Simulation summary

[r2SCAN meta-GGA] KVTeO5 (space group P21/c): EST (electron) = 1.25 eV, depth of the electron polaron state below the conduction band minimum = 2.62 eV, V-centered electron polaron level depth = 2.62 eV
[r2SCAN meta-GGA] Cs3WO4F (space group I4/mcm): EST (electron) = 1.13 eV, depth of the electron polaron state below the conduction band minimum = 2.76 eV, W-centered electron polaron level depth = 2.76 eV
[r2SCAN meta-GGA] Rb2LiVO4 (space group Cmc21): EST (electron) = 0.89 eV, depth of the electron polaron state below the conduction band minimum = 2.00 eV, V-centered electron polaron level depth = 2.00 eV
[r2SCAN meta-GGA] K2WO4 (space group C2/m): EST (electron) = 0.99 eV, depth of the electron polaron state below the conduction band minimum = 2.56 eV, W-centered electron polaron level depth = 2.56 eV
[r2SCAN meta-GGA] tetragonal barium tungstate: EST (electron) = 1.00 eV, depth of the electron polaron state below the conduction band minimum = 2.48 eV, W-centered electron polaron level depth = 2.48 eV